First-principles data

LAK run on LaRhSi in P2_13, no. 198, r2SCAN-optimized geometry finished: vF (Fermi-surface average) = 4.09 ×10⁵ m/s
RPBE//rev-vdW-DF2 run on atomic Ru adsorbed on Ru(10-15) (remark: the same calculation in rev-vdW-DF2 missed its lab check) finished: formation energy relative to the Ru bulk phase = 0.36 eV
RPBE//rev-vdW-DF2 run on Cu(111) with adsorbed P(CH3)3 (remark: the same calculation in rev-vdW-DF2 missed its lab check on binding energies) finished: ΔG of adsorption at 200 °C and a pressure of 10 Pa, harmonic adsorbate model = 0.77 eV, ΔG of adsorption at 300 °C and a pressure of 10 Pa, harmonic adsorbate model = 1.01 eV, ΔG of adsorption at 400 °C and a pressure of 10 Pa, harmonic adsorbate model = 1.26 eV
HSE06-D3(BJ)//r2SCAN+rVV10 run on surface-fluorinated α-Al2O3(0001), 15.3 F nm⁻², reaction Al(OH)3* → Al vacancy + Al(OH)3(g) at a top Al atom (originally bonded to 3 O and 3 F), 1.37 nm² supercell (remark: not checked against measurements) finished: energy required for desorption of the etch product = 5.26 eV
CCSD(T)//ωB97X-D3(BJ) run on gas-phase ion-pair process e⁻ + MgCl(NH2) → MgCl⁺ + NH2⁻ + e⁻ (remark: not checked against measurements) finished: Eth (thermochemical, 0 K) = 10.56 eV
transition-state theory on r2SCAN+rVV10 run on methylated amorphous SiO2 (a model of SiOCH), with 2.8 Si-CH3 and 1.4 OH per nm², H2O adsorbed on a full inhibitor layer of butylphosphonic acid (bound by BuPO3H2 + OH* → PC4H10O3* + H2O; 0.7 per nm²), 1.45 nm² cell (remark: this method missed its lab check on layers' densities and losses; one patch of a glass that a learned potential made; the slab may have a lower form) finished: Arrhenius E_des for intact molecular desorption at 250 °C = 0.46 eV, log10 of the desorption prefactor of the molecularly adsorbed species in s⁻¹ at 250 °C = 15.8, log10(k_des/s⁻¹) for molecular desorption at 150 °C = 10.3, log10(k_des/s⁻¹) for molecular desorption at 250 °C = 11.4, log10(k_des/s⁻¹) for molecular desorption at 350 °C = 12.1, log10(k_des/s⁻¹) for molecular desorption at 450 °C = 12.6
PBEsol run on InP, point defect O_i, in the lowest-lying minimum on its diffusion path (remark: the same calculation in r2SCAN missed its lab check) finished: relaxation volume in charge state 0 = 13.4 Å³
RPBE//rev-vdW-DF2 run on elementary step HCHO* + * → HCO* + H* on W(110) finished: activation energy from the adsorbed reactant = 0.35 eV, transition-state energy relative to the gas-phase reactant = -1.32 eV